the gas-phase dissociative ionization e⁻ + Ti(OiPr) → Ti + OiPr⁺ (rearranged) + 2 e⁻ was studied in CCSD(T)//ωB97X-D3(BJ) (remark: not checked against measurements; a ground state's spin is unsure), where its thermochemical reaction threshold ΔE(0 K) equals 9.67 eV.
the H-loss channel forming LaCl2⁻ in DEA to gaseous LaHCl2 was studied in ωB97M-V//ωB97X-D3(BJ) (remark: not checked against measurements), where its thermochemical reaction threshold ΔE(0 K) equals 1.72 eV.
the gas-phase dissociative ionization e⁻ + IrMeF2 → IrF2⁺ + CH3 + 2 e⁻ was studied in B2GP-PLYP-D3(BJ)//ωB97X-D3(BJ) (remark: not checked against measurements), where its thermochemical reaction threshold ΔE(0 K) equals 13.09 eV.
Within ωB97M-V//ωB97X-D3(BJ), the gas-phase dissociative electron attachment e⁻ + WCl3Br2 → WCl2Br2⁻ + Cl (remark: not checked against measurements; far from the other functionals) is found to have a thermochemical reaction threshold ΔE(0 K) of 0.20 eV.
the F-loss channel forming ZnF⁻ in DEA to gaseous ZnF2 was studied in PBE0-D3(BJ)//ωB97X-D3(BJ) (remark: not checked against measurements), where its thermochemical reaction threshold ΔE(0 K) equals 3.08 eV.
Within CCSD(T)//ωB97X-D3(BJ), the gas-phase dissociative ionization e⁻ + GaMe → Ga⁺ + CH3 + 2 e⁻ (remark: not checked against measurements) is found to have a thermochemical reaction threshold ΔE(0 K) of 8.64 eV.
the gas-phase ion-pair formation e⁻ + 4-MeC6H4NH2 → C6H6N⁺ (SMILES Nc1cc[c]cc1) + CH3⁻ + e⁻ (parent molecule: 4-methylaniline) was studied in CCSD(T)//ωB97X-D3(BJ) (remark: not checked against measurements), where its thermochemical reaction threshold ΔE(0 K) equals 12.06 eV.
dissociative electron attachment to gas-phase Zr(NCO)4 producing Zr(NCO)3⁻ and NCO was studied in B2GP-PLYP-D3(BJ)//ωB97X-D3(BJ) (remark: not checked against measurements; a ground state's spin is unsure; spin-contaminated), where its thermochemical reaction threshold ΔE(0 K) equals 3.89 eV.